Calculated properties

When CuO (copper oxide) (space group C2/c) is calculated with r2SCAN+U, the density is 6.81 g/cm³ and the energy above competing phases is 78 meV/atom. When CuO (tenorite, C2/c) is measured, the density is 6.4 g/cm³.
When SrAcFeTaO6 (space group P-1) is calculated with r2SCAN+U, the density is 8.07 g/cm³ and the energy above competing phases is -12 meV/atom.
When BC6N (space group Cc) (no spin) is calculated with r2SCAN meta-GGA, the density is 2.17 g/cm³ and the cohesive energy is 7.38 eV/atom.
We ran r2SCAN meta-GGA on Nb7B2 (niobium boride) (space group P4/m) and found that its density is 8.17 g/cm³, its energy above competing phases is 60 meV/atom, its cohesive energy is 6.71 eV/atom and its states at Fermi level is 0.73 per eV per atom.
When ilmenite-type TiSnO3 (space group R-3) is calculated with r2SCAN+rVV10, the density is 4.69 g/cm³, the energy above competing phases is 27 meV/atom and the cohesive energy is 5.97 eV/atom.
When InNb3O6 (indium niobium oxide) (space group Immm) is calculated with r2SCAN meta-GGA, the density is 6.46 g/cm³, the energy above competing phases is 127 meV/atom, the cohesive energy is 6.26 eV/atom and the states at Fermi level is 0.22 per eV per atom.
We ran r2SCAN+rVV10 on CuInTe2 (copper indium telluride) (space group Pmc21) and found that its density is 6.04 g/cm³ and its cohesive energy is 3.27 eV/atom. When CuInTe2 (I-42d) is measured, the cohesive energy is 2.78 eV per atom (mass spectrometry). When CuInTe2 (chalcopyrite, I-42d) is measured, the density is 6.1 g/cm³.
We ran r2SCAN+rVV10 on NdBi2 (space group Cmce) and found that its density is 9.85 g/cm³ and its states at Fermi level is 0.29 per eV per atom.
We ran r2SCAN+rVV10 on Mn2Zn3Sb4 (manganese zinc antimonide) (space group P-4m2) and found that its density is 6.57 g/cm³, its energy above competing phases is 194 meV/atom, its cohesive energy is 2.51 eV/atom and its states at Fermi level is 0.44 per eV per atom.
When ZnSnSb2 (zinc tin antimonide) (space group I-42d) is calculated with r2SCAN+rVV10, the density is 5.72 g/cm³ and the cohesive energy is 2.77 eV/atom. As measured, it has a density of 5.752 g/cm³ (chalcopyrite, X-ray).
We ran r2SCAN+rVV10 on NiMnS2 (nickel manganese sulfide) (space group P3m1) and found that its density is 4.28 g/cm³, its energy above competing phases is 121 meV/atom and its cohesive energy is 4.32 eV/atom.
We ran r2SCAN meta-GGA on In3N (space group P-4m2) and found that its density is 7.06 g/cm³, its energy above competing phases is 119 meV/atom, its cohesive energy is 2.93 eV/atom and its states at Fermi level is 0.29 per eV per atom.